monoclinic C8H2CrN2O5 (C2/c, no. 15) / r2SCAN+rVV10 / N 2p orbital occupancy per atom: 3.3 / occupied N 2p band center relative to the valence band maximum: -5.14 eV / H 1s orbital occupancy per atom: 0.6 / occupied H 1s band center relative to the valence band maximum: -6.51 eV